DFT results

With WC, we obtain for rhombohedral CoSi [R$\bar{3}$m] a magnetic moment of 0.25 Bohr magnetons per atom.
With HSE06, we obtain for tetragonal PdFe$_2$B$_2$ [P4/mbm] a magnetic moment of 1.18 Bohr magnetons per atom.